r2SCAN+rVV10 gives Fr3IF2 [Immm] an enthalpy of formation of -2.44 eV atom⁻¹. r2SCAN+U predicts that Cs2TlMo3F12 [C2/m] has a magnetic ordering (Curie) temperature of 3.3 K, a mean-field ordering temperature of 12 K, a θ_CW of -14 K and a magnon bandwidth of 3.3 meV. r2SCAN+rVV10 predicts that HgGeSe [P3m1] has a hole effective mass in the ab plane of 2.3 m₀ and a c-axis hole effective mass of 0.10 m₀. r2SCAN with spin–orbit coupling gives KAcTeSe [R3m] a magnitude of the valence-band spin splitting of 0.00 meV, a SOC-induced conduction-band spin splitting of 1 meV and a linear spin-splitting coefficient of the conduction band of 0.05 eV Å. r2SCAN+U predicts that MnP4O11 [P-1] has a distance to the convex hull of 5 meV atom⁻¹ and a mass per unit volume of 2.82 g/cm³. r2SCAN gives RuPd3In4 [P4/mmm] a mean atomic volume of 17.1 Å³/atom. r2SCAN predicts that Sr3In2Al [Pnma] has a mean atomic volume of 35.6 Å³/atom. r2SCAN gives Y4IrAu3 [P4/mmm] a L* (CIELAB colour) of 68, a CIELAB red-green coordinate a* of 7, a b* value of 7 and a CIELAB chroma C* of 10. r2SCAN+U predicts that CuNiF4 [Pc] has a size of the Ni NMR quadrupolar coupling C_Q of 0.898 MHz and a highest Ni NQR frequency of 0.486 MHz. r2SCAN gives Hf4Ti2In3 [C2/m] an electric field gradient V_zz at Ti of 2.18 ×10²¹ V/m², a (V_xx − V_yy)/V_zz at the Ti site of 0.81, a size of the Ti NMR quadrupolar coupling C_Q of 13.0 MHz and a highest Ti NQR frequency of 2.60 MHz. r2SCAN gives V6MoCr [Cmmm] a Drude plasma frequency of 4.73 eV, a Fermi velocity v_F (rms) of 3.17 ×10⁵ m/s, a resistivity–mean free path product (ρλ) of 7.63 ×10⁻¹⁶ Ω m², a lowest Drude plasma frequency of 3.30 eV, a maximum plasma frequency of 6.13 eV and a resistivity × MFP along the best axis of 4.77 ×10⁻¹⁶ Ω m². r2SCAN+U predicts that Ag2Co3F8 [C2/m] has a mean atomic volume of 14.0 Å³/atom. r2SCAN+rVV10 predicts that C12H23N2P [Cmc21] has a m_e* of 4.00 m₀. r2SCAN gives MgTiNi2Sb2 [I-42d] a rigidity modulus of 72.5 GPa, a Young's modulus of 180 GPa, a lateral contraction ratio ν of 0.24, a mass per unit volume of 6.81 g/cm³, a bulk modulus of 116 GPa and an elastic anisotropy index Aᵁ of 0.00. r2SCAN gives Ag2Pb2NpO6 [C2/m] a μ_Np of 0.87 Bohr magnetons. r2SCAN+U predicts that Ac2CdMnO6 [C2/m] has a m_e* of 1.00 m₀. r2SCAN predicts that CaLa3Ru [P1] has a calculated bandgap energy of 0.00 eV. r2SCAN+rVV10 gives CrGeOS [Amm2] a distance between the nearest germanium and oxygen atoms of 1.83 Å, a distance between the nearest chromium and oxygen atoms of 1.96 Å and a distance between the nearest chromium and sulfur atoms of 2.39 Å. r2SCAN gives Sc2Mg2Zn15 [R-3m] a number of interstitial electrons per formula unit of 0.05. r2SCAN+U predicts that CuPt3O6 [Cmmm] has a λ_dip (reflectance) of 520 nm and a dip reflectance of 30 %. r2SCAN predicts that Mg3Zn2In [P4/mmm] has a density of states at the Fermi level of 0.33 per eV per atom. r2SCAN gives Sc5NiPd4 [P4/mmm] a reflectivity at 450 nm of 26 %, a reflectivity at 550 nm of 41 %, a reflectivity at 633 nm of 52 % and a reflectivity at 650 nm of 54 %. r2SCAN predicts that Li4GaRhO6 [C2] has a mean atomic volume of 8.8 Å³/atom. r2SCAN predicts that W2Fe3Co [P63/mmc] has a Fermi-level DOS projected onto W 5d orbitals (per eV per W atom) of 0.82, a Fermi-level DOS projected onto Fe 3d orbitals (per eV per Fe atom) of 0.63 and a Fermi-level DOS projected onto Co 3d orbitals (per eV per Co atom) of 0.74.